Computed values

V2CrMn (P4/mmm), Sb-for-Cr substitution (Sb_Cr), 1/8 substitution by HSEsol → density of states N(E) averaged over approximately EF ± 0.4 eV 0.427 states/eV per atom
InPO4 (I-4) by r²SCAN → conduction-band effective mass 0.60 m₀